Computed values

Compound; System; Functional; Remark; Activation barrier (from the adsorbed state) [eV]; Transition-state energy (relative to the separated reactants) [eV]; Reverse barrier [eV]
Ge(100)-(2×1), with one OH and one H on each dimer, and every OH on the same side of the row; etch step (*Ge)2(*GeH)Ge(OH) + HF(g) → (*Ge)(*GeH)GeF(OH) + *GeH (HF breaking the Ge-Ge back bond), at the Ge that starts bonded to O at 1.80, Ge at 2.44, Ge at 2.45 and Ge at 2.52 Å, whose 2.44 Å bond breaks, 1.28 nm² cell; RPBE//r²SCAN+rVV10; r2SCAN+rVV10 missed its lab check on barriers; 1.85; 1.40; 1.03